We ran RPBE on rescaled r2SCAN geometries on a free-standing 0.56 nm diameter [111] nanowire of Rh (space group Fm-3m) (12 atoms per repeat) (remark: this method missed its lab check on elements' work functions) and found that its workfunction ϕ is 4.26 eV.